First-principles data

PET-MAD-S 1.6 (machine-learned potential) predicts that AgAl3As2Se2 (P-4m2, no. 115) has an elastic constant C44 of 32.82 GPa and a Poisson's ratio (Hill average) of 0.301.
PET-OMat-S (machine-learned potential) predicts that Sc6C2Bi3 (I4/mmm, no. 139) has an elastic constant C44 of 25.05 GPa, a Poisson's ratio (Hill average) of 0.276, a longitudinal speed of sound in a polycrystal of 4.348 km/s, a transverse speed of sound in a polycrystal of 2.420 km/s and an elastic Debye temperature of 286.0 K.
PET-OMat-S (machine-learned potential) predicts that Zr6Al2P (P-62m, no. 189) has an elastic constant C44 of 63.33 GPa, a Poisson's ratio (Hill average) of 0.296, a longitudinal speed of sound in a polycrystal of 5.576 km/s, a transverse speed of sound in a polycrystal of 3.002 km/s and an elastic Debye temperature of 365.5 K.
PET-OMAD-S (machine-learned potential) predicts that Sr2Au3Al6 (P-62m, no. 189) has an elastic constant C44 of 34.09 GPa, a Poisson's ratio (Hill average) of 0.315, a longitudinal speed of sound in a polycrystal of 4.035 km/s, a transverse speed of sound in a polycrystal of 2.098 km/s and an elastic Debye temperature of 253.9 K.
PET-OMat-S (machine-learned potential) predicts that NbNiGe (I4/mmm, no. 139) has an elastic constant C44 of 82.06 GPa, a Poisson's ratio (Hill average) of 0.292, a longitudinal speed of sound in a polycrystal of 5.866 km/s, a transverse speed of sound in a polycrystal of 3.181 km/s and an elastic Debye temperature of 432.8 K.
PET-MAD-S 1.6 (machine-learned potential) gives CsRbH2Cl4 (I422, no. 97) an elastic constant C44 of 6.40 GPa, a Poisson's ratio (Hill average) of 0.302, a longitudinal speed of sound in a polycrystal of 2.919 km/s, a transverse speed of sound in a polycrystal of 1.553 km/s and an elastic Debye temperature of 169.5 K.
MACE-MPA-0 (machine-learned potential) predicts that Ni5AgIn9 (P31m, no. 157) has an elastic constant C44 of 37.30 GPa and a Poisson's ratio (Hill average) of 0.305.
PET-MAD-S 1.6 (machine-learned potential) gives Ti4SbN2S (P-6m2, no. 187) an elastic constant C44 of 74.98 GPa, a Poisson's ratio (Hill average) of 0.276, a longitudinal speed of sound in a polycrystal of 6.600 km/s, a transverse speed of sound in a polycrystal of 3.671 km/s and an elastic Debye temperature of 513.1 K.